First-principles data

## BaO3W (Pm-3m, cubic)
LDA results
calculated bandgap energy: 0.0 eV

## GeN4SnZn2 (Pc, monoclinic), (010)-plane biaxial strain: -1.5%
PBE+D3 results
calculated bandgap energy: 0.9 eV

## BiGe2SbTe5 (R3m, rhombohedral)
r²SCAN+rVV10 results
calculated bandgap energy: 0.3 eV

## cubic cadmium(II) telluride, +1.6% strain along [001], no Poisson relaxation
GGA-PBE results
calculated bandgap energy: 0.6 eV
observed: unstrained CdTe (F-43m): band gap = 1.5 eV (bulk)

## fluorite-type tin(IV) oxide (Fm-3m, cubic), with the lattice vectors of ZrO2
GGA-PBEsol results
remark: doubtful
calculated bandgap energy: 0.2 eV
observed: unstrained SnO2 (phase not stated): band gap = 3.5 eV (before swift heavy ion irradiation)

## CoCuMoNi (I-4m2, tetragonal)
LDA results
calculated bandgap energy: 0.0 eV

## Fe2MnPd4Pt5 (Pmm2, orthorhombic), -1% uniaxial deformation along [010]
r²SCAN results
calculated bandgap energy: 0.0 eV

## HfO8TiZr2 (P-42m, tetragonal)
HSE results
calculated bandgap energy: 5.1 eV